Calculated properties

Formula	Symmetry	System	Method	Remark	Result
MgZn2Al3	P2/m	-	DFT-r2SCAN	-	average volume per atom 16.4 Å3/atom
Cs4TlCl5	I4	uniaxial strain ε = -1.2% along [100]	DFT-PBEsol	-	lowest optical-branch frequency at the BZ center (negative for an imaginary mode) 33.53 cm-1; mean high-frequency relative permittivity 2.791; long-wavelength index of refraction (isotropic average) 1.671
GaAlB2N4	Pm	-	DFT (LDA)	-	calculated band gap 3.81 eV
Sr2Hf3O8	C2/m	-	SevenNet-l3i5 (machine-learned potential)	-	enthalpy of formation -3.41 eV atom⁻¹
InGa3AsSb3	Cm	-	r2SCAN+SOC	-	density of states within about 0.2 eV of the Fermi energy 0.379 states/eV per atom
ZrTiS4	P-1	-	SCAN+rVV10	-	ΔH_mix relative to TiS2 (P21/c) and ZrS2 (P21/c) 15.87 meV/atom
AuSiAs	R3m	-	OFR2	-	average volume per atom 22.3 Å3/atom
BaSrRuCdO6	Cm	-	LAK	doubtful: it includes the strain energy of another functional's geometry	ΔH_mix relative to Sr2RuCdO6 (C2/m) and Ba2RuCdO6 (C2/m) 8.429 meV/atom